Simulation summary

compound & space group & theory & remark & longitudinal acoustic velocity (polycrystalline average) [km/s] & aggregate shear-wave velocity VS [km/s] & Debye temperature derived from elastic moduli [K] \\
\hline
NbAgCoNi3 & R3m & r2SCAN & - & 6.068 & 3.260 & 468.6 \\
HgBeZn2S2Se2 & P2 & HISS & - & 4.613 & 2.445 & 295.3 \\
AlGa3P2AsSb & Pmm2 & HISS & - & 5.745 & 3.375 & 394.1 \\
Cd6TiO8 & Fm-3m & SevenNet-0 (machine-learned potential) & - & 5.090 & 2.341 & 325.9 \\
Ca3PBr3 & Pm-3m & PET-OMAD-S (machine-learned potential) & - & 4.790 & 2.835 & 308.4 \\
MgLaY & I4mm & PBEsol & - & 3.842 & 2.276 & 242.8 \\
K2SnNbO6 & Fm-3m & MACE-MPA-0 (machine-learned potential) & - & 6.872 & 3.948 & 542.6 \\
InAl2As3 & Pmn21 & r2SCAN & - & 5.241 & 2.972 & 338.4 \\
TaNb5N6 & P-6 & PBEsol & - & 7.835 & 4.485 & 662.3 \\
Ba6SnPb2Ge3 & C2 & PBEsol & - & 2.958 & 1.655 & 166.7 \\
MgGeAsP & I212121 & PBEsol & - & 5.232 & 2.755 & 321.5 \\
NbTi2 & Fd-3m & SevenNet-l3i5 (machine-learned potential) & - & 4.498 & 1.634 & 212.3 \\
K2Li4BiAs & Pmm2 & PBEsol & - & 3.261 & 1.909 & 213.8 \\
CoZnSb & F-43m & MACE-MPA-0 (machine-learned potential) & - & 4.059 & 1.957 & 254.1 \\
HfMnAu4 & C2/m & PBEsol & - & 3.689 & 1.729 & 224.8 \\
In4AlPAs4 & Imm2 & HSEsol & - & 4.673 & 2.564 & 287.3 \\
Be2ZnCd3Te6 & P1 & PBEsol & - & 3.652 & 1.941 & 211.4 \\
CsKCd2OSe2 & Cm & PBEsol & - & 2.819 & 1.584 & 175.0 \\
La2Pd4PtAu3Ag2 & Pm & PBEsol & - & 4.029 & 1.985 & 250.5 \\
Zr2TaNb5O12 & P1 & PBEsol & - & 6.096 & 3.210 & 445.4 \\
Fe3MnCo2 & Cmmm & PBEsol & doubtful & 6.592 & 3.998 & 603.9 \\
Al3P2As & Imm2 & PBEsol & - & 7.027 & 3.928 & 470.2 \\
Be6S5O & P31m & rVV10 & - & 9.113 & 5.489 & 766.2 \\
La5Al & Cmmm & PBEsol & - & 2.859 & 1.685 & 178.2 \\